{"formula": "Mg2TiRh5B2(110) surface", "sg": "No. 127", "case": "terminated by a half-occupied layer of Ti over MgRh2", "xc": "r²SCAN", "outward shift δz of outer Ti atoms with respect to mid-slab [Å]": -0.18}